Q: What does r2SCAN give for Pa$_4$BaO$_{10}$ in I4/mmm?
A: The net magnetic moment μ is 0.12 μB/atom.

Task: estimate the r²SCAN+rVV10 result for CoAgTe$_4$ in C2/m.
Answer: ε$_2$^inter(3 eV) 13 and ε$_2$^inter(5 eV) 5.4

Q: What does r2SCAN give for PdFeTa$_2$ in P4/mmm?
A: The mean local plus induced spin moment per Fe atom is 1.3 μ_B.

Task: estimate the r2SCAN result for PdCr2Se4 in Fd-3m.
Answer: compression modulus 81 GPa

Q: What does r²SCAN+rVV10 give for LiRhI$_4$O$_{12}$ in P-1?
A: The ΔH$_f$ is -0.62 eV/atom.

Task: estimate the r2SCAN result for Zn$_2$Au$_4$Ba in I4/mmm.
Answer: ε$_2$^inter(0.5 eV) 56, ε$_2$^inter(0.75 eV) 33, ε$_2$^inter(1 eV) 29, ε$_2$^inter(1.25 eV) 30, ε$_2$^inter(1.5 eV) 24 and ε$_2$^inter(2 eV) 25

Task: estimate the r²SCAN+rVV10 result for Sb-121 Mossbauer data on PtCa$_2$Sb$_2$ in C2/m.
Answer: mean IS (vs. InSb) 0.74 mm/s

Task: estimate the r2SCAN result for Y2Pd3AuAl4 in P-4m2.
Answer: wavelength at the reflectance minimum 390 nm and reflectivity at the dip 27 %